First-principles data

[r2SCAN] Hg4STe3 (#25): Hill shear modulus = 12.76 GPa, E_VRH = 34.82 GPa, VRH Poisson's ratio = 0.364, longitudinal acoustic velocity (polycrystalline average) = 2.797 km s⁻¹, aggregate shear-wave velocity V_S = 1.292 km s⁻¹, Debye temperature Θ_D from the average sound velocity = 135.0 K
[MACE-MPA-0 (machine-learned potential)] N2NbTa (#25): Hill shear modulus = 174.5 GPa, E_VRH = 458.5 GPa, VRH Poisson's ratio = 0.314, longitudinal acoustic velocity (polycrystalline average) = 7.478 km s⁻¹, aggregate shear-wave velocity V_S = 3.897 km s⁻¹, Debye temperature Θ_D from the average sound velocity = 585.4 K
[SevenNet-l3i5 (machine-learned potential)] C3HfNbTa (#107): Hill shear modulus = 164.2 GPa, E_VRH = 411.7 GPa, elastic stiffness coefficient c11 = 491.4 GPa, elastic stiffness coefficient c12 = 235.1 GPa, elastic stiffness coefficient c13 = 114.5 GPa, elastic stiffness coefficient c33 = 599.8 GPa
[PET-OMAD-S (machine-learned potential)] L12 AuPd3 (Pm-3m): Hill shear modulus = 39.98 GPa, E_VRH = 111.4 GPa, elastic stiffness coefficient c11 = 201.1 GPa, elastic stiffness coefficient c12 = 158.9 GPa, elastic stiffness coefficient c44 = 61.25 GPa
[MACE-MPA-0 (machine-learned potential)] MoMn3Ge4 (R3): Hill shear modulus = 67.30 GPa, E_VRH = 165.9 GPa, elastic stiffness coefficient c11 = 194.0 GPa, elastic stiffness coefficient c12 = 67.93 GPa, elastic stiffness coefficient c13 = 56.11 GPa, elastic stiffness coefficient c33 = 183.7 GPa
[MACE-MPA-0 (machine-learned potential)] LaPb2TaO6 (C2/m): Hill shear modulus = 36.48 GPa, E_VRH = 98.07 GPa, VRH Poisson's ratio = 0.344, longitudinal acoustic velocity (polycrystalline average) = 4.198 km s⁻¹, aggregate shear-wave velocity V_S = 2.047 km s⁻¹, Debye temperature Θ_D from the average sound velocity = 272.6 K
[MACE-MPA-0 (machine-learned potential)] AsNb2Si (#194): Hill shear modulus = 78.13 GPa, E_VRH = 200.1 GPa, elastic stiffness coefficient c11 = 215.0 GPa, elastic stiffness coefficient c12 = 89.74 GPa, elastic stiffness coefficient c13 = 134.7 GPa, elastic stiffness coefficient c33 = 234.9 GPa
[PET-OMat-S (machine-learned potential)] Hg2S2SeZn (#44): Hill shear modulus = 19.90 GPa, E_VRH = 52.86 GPa
[MACE-MPA-0 (machine-learned potential)] Co2PdRuSi8 (#47): Hill shear modulus = 35.89 GPa, E_VRH = 100.3 GPa
[PET-OMAD-S+D3(BJ) (machine-learned potential)] cubic boron monophosphide: Hill shear modulus = 136.8 GPa, E_VRH = 321.9 GPa, elastic stiffness coefficient c11 = 308.2 GPa, elastic stiffness coefficient c12 = 94.64 GPa, elastic stiffness coefficient c44 = 161.4 GPa, VRH Poisson's ratio = 0.176; vs experiment: shear modulus 136 GPa, Young's modulus 324 GPa, C11 315 GPa (zincblende), C12 100 GPa (293 K), C44 160 GPa (293 K), Poisson's ratio 0.19
[PET-MAD-S 1.6 (machine-learned potential)] Ir3O8W (#12): Hill shear modulus = 102.7 GPa, E_VRH = 268.7 GPa
[PET-OMat-S (machine-learned potential)] Ag2BiNbO6 (R-3): Hill shear modulus = 54.66 GPa, E_VRH = 144.6 GPa, VRH Poisson's ratio = 0.323, longitudinal acoustic velocity (polycrystalline average) = 5.241 km s⁻¹, aggregate shear-wave velocity V_S = 2.680 km s⁻¹, Debye temperature Θ_D from the average sound velocity = 376.5 K
[GFN1-xTB (tight binding)] fcc copper: Hill shear modulus = 19.03 GPa, E_VRH = 52.45 GPa, elastic stiffness coefficient c11 = 87.65 GPa, elastic stiffness coefficient c12 = 64.14 GPa, elastic stiffness coefficient c44 = 26.27 GPa, VRH Poisson's ratio = 0.379; vs experiment: shear modulus 48 GPa (fcc), Young's modulus 120 GPa (hard drawn), C11 168.3 GPa (fcc), C12 123 GPa (fcc, single crystal, 298 K), C44 75 GPa (from elastic measurements), Poisson's ratio 0.34 (fcc, 293 K)
[MACE-MPA-0+D3(BJ) (machine-learned potential)] CdGa2O6Zn2 (#160): Hill shear modulus = 32.93 GPa, E_VRH = 91.90 GPa, elastic stiffness coefficient c11 = 189.7 GPa, elastic stiffness coefficient c12 = 131.6 GPa, elastic stiffness coefficient c13 = 102.9 GPa, elastic stiffness coefficient c33 = 269.3 GPa
[PBEsol] AlF7Na2Ni (#74): Hill shear modulus = 38.53 GPa, E_VRH = 97.49 GPa, largest local magnetic moment (spin contribution) = 1.649 μB; vs experiment: AlF7Na2Ni (phase not stated): ordered moment 1.1 μB (for Ni, 4.2 K, neutron diffraction)
[rigid-ion Morse (force field)] GeO4Ti (#65): Hill shear modulus = 146.4 GPa, E_VRH = 368.2 GPa, VRH Poisson's ratio = 0.257, longitudinal acoustic velocity (polycrystalline average) = 9.331 km s⁻¹, aggregate shear-wave velocity V_S = 5.335 km s⁻¹, Debye temperature Θ_D from the average sound velocity = 821.2 K